DFT results

According to ωB97X-D3(BJ), the encounter complex for gas-phase conversion of InF3 and BCl3 into InClF2 and BCl2F by ligand exchange (spin singlet) has a B-F distance (bond that the reaction forms) of 3.85 Å and a B-F Mayer bond order (bond that the reaction forms) of 0.00. At the ωB97X-D3(BJ) level, the encounter complex for gas-phase conversion of InH2F and BH3 into InH3 and BH2F by ligand exchange (spin singlet) shows a B-F distance (bond that the reaction forms) of 3.54 Å and a B-F Mayer bond order (bond that the reaction forms) of 0.00. According to ωB97X-D3(BJ), the encounter complex for gas-phase conversion of InHF2 and BH3 into InH2F and BH2F by ligand exchange (spin singlet) has a B-F distance (bond that the reaction forms) of 3.70 Å and a B-F Mayer bond order (bond that the reaction forms) of 0.00.